Simulation summary

- Sr4Al6O12Te sodalite: DFT-HSE06 calculated direct band gap 3.76 eV, calculated fundamental gap including spin–orbit effects 3.56 eV, calculated minimum direct band gap with spin-orbit coupling 3.56 eV
- CsTmCoS3 (cesium thulium cobalt sulfide) (Cmcm): r²SCAN+rVV10 electron DOS mass m_de 4.9 m₀, effective conduction band density of states (300 K) 2.7e+20 cm^-3, energy offset of the next same-spin conduction band 0.17 eV, effective hole mass 1.3 m₀, valence band DOS mass 2.5 m₀, hole effective density of states (Nv) at 300 K 1e+20 cm^-3
- Ca-Cu-Au compound Ca4CuAu3 (Pmm2): DFT-r2SCAN optical dielectric constant (real part, 633 nm) -4.4, imaginary part of the dielectric function at 633 nm 8.9
- Fe-Co compound FeCo5 (P4/mmm): DFT-r2SCAN perceptual lightness L* 83, a* 0.00, b* (CIELAB color) 5, C* 5